First-principles data

With PBE, we obtain for a Sn-for-Sb substitution (next to 1 Al and 3 Ga) in GaAlPSb in No. 160 (1 out of 8) a density of states within about 0.4 eV of the Fermi energy of 0.084 states/eV per atom.
Calculations on Pd3NiGe2Si2 in Pm with PBE yield a density of states within about 0.4 eV of the Fermi energy of 0.281 states/eV per atom.
With r2SCAN, we obtain for LaNiBN in No. 129 a density of states within about 0.4 eV of the Fermi energy of 0.413 states/eV per atom.
With PBEsol, we obtain for ordered Sn₀.₁₂₅Si₀.₃₇₅Ge₀.₅ in No. 156 a density of states within about 0.4 eV of the Fermi energy of 0.089 states/eV per atom.
Calculations on Ta substituting for Nb in C15 NbCr2 in Fd-3m (12.5% Ta) with PBEsol (remark: doubtful) yield a density of states within about 0.4 eV of the Fermi energy of 1.004 states/eV per atom.
With LDA, we obtain for GeSSe in No. 156 a density of states within about 0.4 eV of the Fermi energy of 0.229 states/eV per atom.
With LDA, we obtain for a Sb-for-Si substitution (next to 4 Ge, 5 Ni and 1 Pt) in Pt₂Ni₂GeSi₃ in No. 99 (doped at 1 in 12, biaxially strained by -2% in the (001) plane) a density of states within about 0.4 eV of the Fermi energy of 0.349 states/eV per atom.
With r2SCAN, we obtain for L21 LaCu₂In a density of states within about 0.4 eV of the Fermi energy of 0.394 states/eV per atom.
Calculations on neutral Na on the Pb site in Li₄Na₂HgPb in No. 123 (supercell size: 32 atoms) with PBE yield a density of states within about 0.4 eV of the Fermi energy of 0.378 states/eV per atom.
With PBEsol, we obtain for ordered TiSi₀.₇₅Ge₀.₂₅ in No. 10 (ε_biaxial = -1%, strain plane (001) in the ordered-cell basis) a density of states within about 0.4 eV of the Fermi energy of 0.590 states/eV per atom.
Calculations on a neutral Mo vacancy (site 1 of 2) in MoSiC₂ in No. 156 (supercell size: 32 atoms) with rev-vdW-DF2 yield a density of states within about 0.4 eV of the Fermi energy of 0.433 states/eV per atom.
With PBEsol, we obtain for a Bi-for-Hf substitution (6-fold site) in Hf₂Zr₂N₃ in No. 160 (1 out of 8) (remark: doubtful: the average over energy may be far from the value at the Fermi level itself, and can even change the other way) a density of states within about 0.4 eV of the Fermi energy of 0.438 states/eV per atom.